Calculated properties

When a substrate-free layer, 1.75 nm thick, parallel to the (110) plane of hafnium nitride HfN in Fm-3m, cubic (11-layer slab at 300 K, current in the [1-10] direction) is calculated with PBEsol on rescaled r2SCAN geometries (remark: not checked against measurements), the ballistic conductance per unit width is 20.3 G₀/nm, the G<sub>ballistic</sub>/A is 0.900 ×10¹⁵ S/m², the ballistic conductance per area normalized to the bulk value is 0.769, the CRTA conductivity divided by the bulk value at identical τ is 0.504 and the majority-spin fraction of the ballistic conductance is 55 %.
When a substrate-free layer, 2.99 nm thick, parallel to the (0001) plane of Ru in P6<sub>3</sub>/mmc, hexagonal (14 atomic layers thick, top surface covered by an ordered fluorine overlayer at 7.9 atoms nm⁻², T = 300 K, current ∥ [1-100]) is calculated with r2SCAN (remark: not checked against measurements), the ballistic conductance per unit width is 53.6 G₀/nm, the G<sub>ballistic</sub>/A is 1.39 ×10¹⁵ S/m², the ballistic conductance per area normalized to the bulk value is 0.990, the CRTA conductivity divided by the bulk value at identical τ is 0.816 and the ballistic conductance relative to the clean film along the same crystal direction is 0.945.
We ran PBEsol on rescaled r2SCAN geometries on a substrate-free layer, 1.13 nm thick, parallel to the (112) plane of niobium arsenide NbAs in I4<sub>1</sub>md, tetragonal (asymmetric slab of 10 atomic layers, ordered O adlayer of 3.2 atoms/nm² on the Nb-terminated top surface, T = 300 K, transport along [11-1]) (remark: not checked against measurements; functionals differ widely on its moments) and found that its ballistic conductance per unit width is 2.62 G₀/nm, its G<sub>ballistic</sub>/A is 0.180 ×10¹⁵ S/m², its ballistic conductance per area normalized to the bulk value is 5.54, its CRTA conductivity divided by the bulk value at identical τ is 3.12 and its ballistic conductance relative to the clean film along the same crystal direction is 0.926.
When a free-standing 0.73 nm thick (100) film of PtAl in P213 (6 atomic layers, both faces Al/Pt-terminated and cut 0.92 Å above the next Al/Pt layer, with 4.2 N atoms/nm² adsorbed in an ordered layer on the top face, 300 K, current along the less conductive in-plane <100> axis) is calculated with PBEsol + non-self-consistent spin-orbit coupling on rescaled r2SCAN geometries (remark: not checked against measurements), the ballistic conductance per width G/W at -0.2 eV relative to the Fermi level is 2.61 G₀/nm, the ballistic conductance per width G/W at -0.1 eV relative to the Fermi level is 2.45 G₀/nm, the ballistic conductance per width G/W at +0.1 eV relative to the Fermi level is 3.18 G₀/nm and the ballistic conductance per width G/W at +0.2 eV relative to the Fermi level is 2.47 G₀/nm.